[r2SCAN+rVV10] dicobalt hexacarbonyl tert-butylacetylene adsorbed on bare W(110), adsorbed without dissociation, 0.67/nm² (remark: partly dissociated, with a bond stretched by over 18%): largest change in carbon-oxygen bond length on adsorption = 0.238 Å